DFT results

At the r2SCAN level, a Mn interstitial in HfZrO4 [P-1] (atomically ordered alloy) shows a r_min(Mn–O), charge state q = +4 of 1.83 angstrom, a r_min(Mn–O), charge state q = +3 of 1.85 angstrom, a r_min(Mn–O), charge state q = 0 of 1.93 angstrom, a r_min(Mn–O), charge state q = -1 of 1.92 angstrom and a r_min(Mn–O), charge state q = -2 of 1.94 angstrom.

At the r2SCAN level, ordinary-density a-SiO2 from a bond-switching model, with one extra Ag atom (charge state +1, ground-state site in each structural model, averaged over models) (remark: the glass is a bond-switching model) shows a net atomic charge of Ag from Bader analysis of 0.77 e and a M_tot of 0.0 Bohr magnetons.

At the r²SCAN+rVV10 level, an antimony adatom on palladium (111) (remark: not checked against measurements; the slab's magnetism may be an artefact) shows an E_ads (vs. isolated atom, negative = bound) of -4.687 eV.

According to RPBE ΔSCF on r²SCAN+rVV10 geometries, a surface Rh atom (bonded to 9 Rh, and to N of the adsorbate; 0.1 Å above the adsorbate-free surface's top heavy atom) beside intact adsorbed tBuNH2 on bare Rh(111) (coverage 1.01 per nm²) (remark: its lab check passed, but had no case like this) has a BE(Rh 3d5/2) relative to the Fermi edge with single-line experimental calibration of 307.10 eV and a XPS chemical shift of Rh 3d5/2 from the substrate component of -0.12 eV.